{"compound": "Zn2W3O8", "space_group": "P63mc", "method": "Meep, on r2SCAN with the gap of HSE06", "efficiency of a flat lens's zone at 633 nm [%]": 63}
{"compound": "Cd3Ga2Si2As4S4", "space_group": "P-4", "system": "gap: HSE06, wavelength: 633, pitch: 285, height: 316", "method": "an index that was given by hand", "remark": "with an index that was given by hand", "efficiency of a flat lens's zone at 633 nm [%]": 78, "film's refractive index n at 633 nm": 2.94, "film's extinction coefficient k at 633 nm": 0.00}